First-principles data

Tl2SnF6 (P-3m1) was studied in r2SCAN+rVV10, where its pressure coefficient of the mean refractive index equals 16.37 10⁻³ per GPa, its maximum stress-optic constant C equals 14.66 per TPa and its maximum acousto-optical figure of merit n⁶p²/(ρv³) for longitudinal sound waves equals 15.22 10⁻¹⁵ s³/kg.
Within r2SCAN+rVV10, monoclinic HgTl₂O₂ (C2/m) is found to have a pressure coefficient of the mean refractive index of 91.15 10⁻³ per GPa, a maximum stress-optic constant C of 41.73 per TPa, a maximum acousto-optical figure of merit n⁶p²/(ρv³) for longitudinal sound waves of 538.8 10⁻¹⁵ s³/kg and a highest value of the Brillouin figure n⁷p²/(ρv) of 4273 10⁻⁹ m² s/kg.
Within r2SCAN, rhombohedral KCN (R3̄m) is found to have a pressure coefficient of the mean refractive index of 21.21 10⁻³ per GPa, a maximum stress-optic constant C of 32.84 per TPa and a maximum acousto-optical figure of merit n⁶p²/(ρv³) for longitudinal sound waves of 8.60 10⁻¹⁵ s³/kg.